Simulation summary

formula	case	method	result
[MnO₃(OH)](aq)	tetrahedral shape, 2S + 1 = 1	ωB97M-V/SMD//B3LYP-D4 with no outer waters	IAO-derived charge on the manganese atom 1.54 e; average IAO charge per oxo ligand -0.42 e; net IAO charge on coordinated hydroxide -0.27 e; most positive H atomic charge (IAO) 0.440 e
[Mn(NH₂OH)₂(H₂O)₄]2+ cation in aqueous media	octahedral, sextet, ligand bound by 1 O on N and 1 amine N, protonated at O on N and amine N; ligand, in any protonation state: hydroxylamine	ωB97M-V/SMD//B3LYP-D4 with no outer waters	IAO-derived charge on the manganese atom 1.45 e; avg. IAO charge on a bound NH₂OH ligand 0.10 e; mean IAO charge of the aqua ligands 0.09 e; most positive H atomic charge (IAO) 0.436 e; Nα − Nβ on Mn 4.80
[MnF₂(OH)(H₂O)]⁻(aq)	distorted tetrahedral, sextet	ωB97M-V/SMD//B3LYP-D4 with no outer waters	IAO-derived charge on the manganese atom 1.43 e; ⟨q_IAO⟩ of the F ligands -0.85 e; net charge on the water ligand from IAO population analysis 0.07 e; net IAO charge on coordinated hydroxide -0.80 e; most positive H atomic charge (IAO) 0.432 e; Nα − Nβ on Mn 4.76
[Mn(C₂H₄NO₂)(H₂O)₄]+ in water	octahedral, sextet, ligand bound by 1 amine N and 1 carboxyl O; ligand, in any protonation state: glycinate	ωB97M-V/SMD//B3LYP-D4 with no outer waters	IAO-derived charge on the manganese atom 1.45 e; intrinsic atomic orbital charge on the glycinate ligand -0.77 e; mean IAO charge of the aqua ligands 0.08 e; most positive H atomic charge (IAO) 0.433 e; Nα − Nβ on Mn 4.80